{"compound": "quartz (SiO2)", "space_group": "P3221, #154", "system": "vacant silicon site adjacent to a sulfur atom occupying an oxygen lattice site (Va(Si)–S(O)), charge +2, atom: O with 1 S at 1.57 Å and 1 Si at 1.71 Å, 1.5 Å from the defect", "method": "HSE06 ΔSCF on r2SCAN geometries", "remark": "such values missed their lab check; an unsure alignment", "O 1s core-level binding energy shift from the defect-free crystal [eV]": 2.94}
{"compound": "amorphous HfO2 on an amorphous In2O3 substrate", "system": "O atom (bonded to 2 In at 2.03 to 2.21 Å and 1 Hf at 2.04 Å; 1.0 Å into the amorphous In2O3 from the interface) in a stack", "method": "HSE06 ΔSCF", "remark": "atoms' shifts narrowly missed their lab check; one small model of the interface", "O 1s core-level shift with respect to the mean binding energy in the a-In2O3 interior [eV]": -0.21}
{"compound": "amorphous In-Ga-Zn oxide (In:Ga:Zn = 4:1:1)", "system": "O atom (neighbours In at 2.17 Å (which has 6 O), In at 2.20 Å (6 O), In at 2.22 Å (5 O), In at 2.35 Å (6 O); 3.88 Å from the defect) at an O vacancy holding one H (charge +1; as H on metal; the missing O was bonded to 4 In; nearest metals In at 2.0 Å, In at 2.1 Å, In at 2.2 Å, In at 2.8 Å and In at 3.7 Å)", "method": "HSE06 ΔSCF on r2SCAN geometries", "remark": "not checked against measurements; a learned potential made the glass; without the cell's charged background, about 0.2 eV higher per unit of positive charge", "core-electron binding energy shift ΔCEBE of O 1s from the O mean in the defect-free film [eV]": 0.01}
{"compound": "a-Al2O3 on monolayer MoS2", "system": "O atom (bonded to 2 Al at 1.71 to 1.87 Å with an angle of 90°; 0.0 Å from the defect's centre; 1.3 Å into the amorphous Al2O3 from the interface) at an O dangling bond (backed by one Al) (charge -1; 1.3 Å into the amorphous Al2O3 from the interface) in a stack", "method": "PBEsol ΔSCF on HSE06+D3(BJ) geometries", "remark": "atoms' shifts narrowly missed their lab check; one small model of the interface", "O 1s chemical shift relative to the same atom in the absence of the defect [eV]": -3.10, "initial-state contribution to the O 1s core-level shift relative to the same atom without the defect [eV]": -2.37, "final-state relaxation contribution to the O 1s BE shift vs. the same atom with no defect [eV]": -0.73}
{"compound": "baddeleyite-type HfO2", "system": "hydrogen interstitial adjacent to a fluorine atom occupying an oxygen lattice site (H(i)–F(O)), charge -2, on the O site with 4 Hf at 2.14 to 2.25 Å, atom: O with 4 Hf at 2.10 to 2.33 Å and 1 F at 2.47 Å, 2.2 Å from the defect", "method": "r2SCAN ΔSCF", "remark": "such values missed their lab check", "O 1s core-level shift relative to the same site in the perfect crystal [eV]": -0.74, "O 1s core-level binding energy shift relative to the average over O sites in the perfect crystal [eV]": -0.49, "initial-state contribution to the O 1s core-level shift relative to the same site in the perfect crystal [eV]": -0.70, "ΔEB(O 1s) due to final-state effects (vs. the same site in the pristine host) [eV]": -0.04}
{"compound": "monoclinic ZnGaInO4", "space_group": "P2/m, #10", "system": "hydrogen interstitial adjacent to a vacant zinc site (H(i)–Va(Zn)), Ga and Zn ordered in rows, charge -1, atom: O with 1 H at 0.98 Å and 3 In at 2.22 to 2.23 Å, 1.0 Å from the defect", "method": "r2SCAN ΔSCF", "remark": "such values missed their lab check", "O 1s core-level shift relative to the same site in the perfect crystal [eV]": 1.40, "O 1s core-level binding energy shift relative to the average over O sites in the perfect crystal [eV]": 1.16, "initial-state contribution to the O 1s core-level shift relative to the same site in the perfect crystal [eV]": 0.71, "ΔEB(O 1s) due to final-state effects (vs. the same site in the pristine host) [eV]": 0.69}
{"compound": "anatase (TiO2)", "system": "antimony atom occupying a titanium lattice site (Sb(Ti)), charge +1, atom: O with 1 Sb at 1.98 Å and 2 Ti at 2.01 Å, 2.0 Å from the defect", "method": "r2SCAN ΔSCF", "remark": "such values missed their lab check", "O 1s core-level binding energy shift from the defect-free crystal [eV]": 0.45, "O 1s BE shift due to initial-state effects, relative to the perfect lattice [eV]": 0.26, "final-state contribution to the O 1s core-level shift relative to the perfect crystal [eV]": 0.19}
{"compound": "A-type La2O3", "system": "germanium atom occupying a lanthanum lattice site (Ge(La)), charge -1, atom: O with 3 La at 2.30 to 2.34 Å, 3.2 Å from the defect", "method": "HSE06 ΔSCF on r2SCAN geometries", "remark": "such values missed their lab check", "O 1s core-level shift relative to the same site in the perfect crystal [eV]": -0.60, "O 1s core-level binding energy shift relative to the average over O sites in the perfect crystal [eV]": -0.47}
{"compound": "HfO2/SiO2/(110) Si heterostructure", "system": "O atom (bonded to 2 Si at 1.61 Å with an angle of 132°; 2.6 Å into the amorphous SiO2 from the Si/SiO2 interface at the channel's lower face) in a stack", "method": "HSE06 ΔSCF", "remark": "atoms' shifts narrowly missed their lab check; one small model of the interface", "O 1s core-electron binding-energy shift ΔEb against the interior average of the amorphous SiO2 on the top face of the channel [eV]": -0.19}
{"compound": "amorphous InGaZnO_x (In/Ga/Zn molar ratio 2/1/3)", "system": "O atom (neighbours Zn at 1.91 Å (which has 4 O), Zn at 1.91 Å (4 O), Zn at 1.96 Å (4 O), Zn at 2.30 Å (5 O); 2.58 Å from the defect) at an O vacancy (charge +2; the missing O was bonded to 1 In and 2 Zn; nearest metals Zn at 2.2 Å, Zn at 2.3 Å, In at 2.4 Å, Zn at 3.1 Å and In at 3.1 Å)", "method": "LAK ΔSCF on r2SCAN geometries", "remark": "not checked against measurements; a learned potential made the glass; without the cell's charged background, about 0.2 eV higher per unit of positive charge", "core-electron binding energy shift ΔCEBE of O 1s from the O mean in the defect-free film [eV]": -0.30}
{"compound": "amorphous InZnO_x (In/Zn = 1/2)", "system": "O atom (neighbours Zn at 1.93 Å (which has 4 O), Zn at 1.96 Å (4 O), In at 2.22 Å (6 O), In at 2.32 Å (5 O)), pristine structure from quench run 1", "method": "LAK ΔSCF on r2SCAN geometries", "remark": "not checked against measurements; a learned potential made the glass", "core-electron binding energy shift ΔCEBE of O 1s from the O mean in the defect-free film [eV]": 0.11}
{"compound": "SiO2/strained-Si0.5Ge0.5(001) (in-plane lattice constant of Si)", "system": "O atom (bonded to 2 Si at 1.61 to 1.63 Å with an angle of 167°; 1.6 Å from the defect's centre; 0.4 Å into the amorphous SiO2 from the interface) at a Si dangling bond (backed by one Ge, one O and one Si) (charge 0; spin moment 1 μB; 0.7 Å into the Si0.5Ge0.5 from the interface) in a stack", "method": "PBEsol ΔSCF on HSE06 geometries", "remark": "atoms' shifts narrowly missed their lab check; one small model of the interface; the alloy is an ordered stand-in; the mean of any spin-split line", "O 1s chemical shift relative to the same atom in the absence of the defect [eV]": -0.05}